DFT results

CSi3 (R3m, rhombohedral), neutral silicon vacancy defect (VSi) (next to 3 C), 28 atoms per supercell / optB86b-vdW / density of states N(E) averaged over approximately EF ± 0.4 eV 0.167 states/eV per atom
B27 titanium monosilicide, neutral silicon vacancy defect (VSi), 32 atoms per supercell / DFT (PBEsol) / density of states N(E) averaged over approximately EF ± 0.4 eV 0.571 states/eV per atom
LiTi3S6 (P-3m1, trigonal), zirconium-on-titanium substitution (ZrTi) (site 1 of 2), substitution level 1/12 / GFN1-xTB (tight binding) (remark: doubtful: it relaxed to a cell whose proportions differ from the given one's by over 8%) / density of states N(E) averaged over approximately EF ± 0.4 eV 0.800 states/eV per atom
TiPt3Si4 (Pm, monoclinic), neutral silicon vacancy defect (VSi) (site 3 of 4), 32 atoms per supercell / r2SCAN meta-GGA / density of states N(E) averaged over approximately EF ± 0.4 eV 0.458 states/eV per atom
GeSi4C (P3m1, trigonal), bismuth-on-germanium substitution (BiGe), substitution level 1/4 / SCAN / density of states N(E) averaged over approximately EF ± 0.4 eV 0.158 states/eV per atom
L11 NiCu, gold-on-copper substitution (AuCu), 25% Au doping / TPSS / density of states N(E) averaged over approximately EF ± 0.4 eV 1.078 states/eV per atom / largest local spin magnetic moment μ_spin 0.336 Bohr magnetons
Ti2MoWH2 (Cm, monoclinic), neutral interstitial boron atom (B_i), 24 atoms per supercell / PW91 / density of states N(E) averaged over approximately EF ± 0.4 eV 0.535 states/eV per atom
Sc5N4P (R-3m), C substituting for N (site 1 of 2), 1 in 16 / DFT (PBE) / density of states N(E) averaged over approximately EF ± 0.4 eV 0.160 states/eV per atom
La2Hf3CN4 (R-3m, rhombohedral), oxygen-on-nitrogen substitution (ON) (site 2 of 2), 25% O doping / DFT (PBEsol) / density of states N(E) averaged over approximately EF ± 0.4 eV 0.261 states/eV per atom
MgAg (R-3m, rhombohedral), neutral silver vacancy defect (VAg), 32 atoms per supercell / DFT (PBE) / density of states N(E) averaged over approximately EF ± 0.4 eV 0.331 states/eV per atom
HfTiTa2Si8 (Cm) / revPBE / density of states N(E) averaged over approximately EF ± 0.4 eV 0.407 states/eV per atom
Pt8GeSi7 (Pm, monoclinic) / PBE+SOC / density of states N(E) averaged over approximately EF ± 0.4 eV 0.267 states/eV per atom